Ru substituting for Si at the (112)[1-10] symmetric tilt grain boundary in C11b MoSi2, 1.22 solute atoms per nm² / RPBE (remark: not checked against measurements) / ΔE_seg, most stable site, referenced to the like site in bulk MoSi2 (negative for binding): -2.42 eV